Task: estimate the r²SCAN+rVV10 result for Ag2HgSiTeSe3 (0 1 0) (Cm) (remark: on (010), S next to Ag and Hg, H to Se).
Answer: E_ads(dissociated H2S, adjacent fragments, this run's functional) -0.71 eV